Crystal, Symmetry, System, Theory, Remark, Result
tetragonal BaH5O3Br, P4/nmm, "S_Br defect, substitution level 1/4", r2SCAN+D3(BJ), -, substitution energy 2.94 eV
hexagonal Ti2RhPdGa2, P-6m2, "neutral V_Ga defect (next to 3 Pd, 2 Rh and 6 Ti), 36 atoms/cell", DFT (r2SCAN), -, average displacement of first-nearest-neighbor atoms away from the defect site -0.144 angstrom; maximum host-atom displacement Δr_max 0.649 angstrom
CaMg5As4, P-3m1, "(11-20) surface, 4.3 Å film", HISS, -, EA 3.02 eV
RbSb2Se4, P-1, "(110) surface, 10.6 Å film", optPBE-vdW, -, calculated E_gap 1.36 eV
MgCuAs, P3m1, "neutral Cu vacancy (10-fold site), 54-atom cell, from the pure elements", TM, doubtful: it includes the strain energy of another functional's geometry, E_form -0.31 eV
tetragonal Mn2Pt3Ni5, P4/mmm, -, DFT (r2SCAN), doubtful, formation energy per atom -0.17 eV per atom
monoclinic Ba2Ir3RhGa10, Cm, -, DFT (r2SCAN), -, average DOS within approximately ±0.4 eV of the Fermi level 0.416 states/eV per atom
monoclinic AgCuNiSn(010), P21/m, 6.5 Å thick layer, DFT (r2SCAN), doubtful, average DOS within approximately ±0.2 eV of the Fermi level 0.446 states/eV per atom
elpasolite Rb2NaCuF6, -, "Cd_Cu defect, substitution level 1/4", DFT (r2SCAN), -, net magnetic moment of the simulation cell (spin only) 5.003 μ_B; maximum atom-resolved spin moment 1.141 μ_B
orthorhombic NbPdSi, Pnma, "Co_Pd defect, substitution level 1/8", hybrid DFT (HSE06), -, average DOS within approximately ±0.4 eV of the Fermi level 0.394 states/eV per atom
tetragonal Hf2TiCrN4(100), I-4m2, 10.9 Å thick layer, r2SCAN+rVV10, -, work function Φ 2.75 eV
orthorhombic WGeSi, Fmm2, "As_Si defect (site 2 of 3), substitution level 1/12", DFT (PBEsol), doubtful: it relaxed to a cell whose proportions differ from the given one's by over 8%, substitution energy 0.94 eV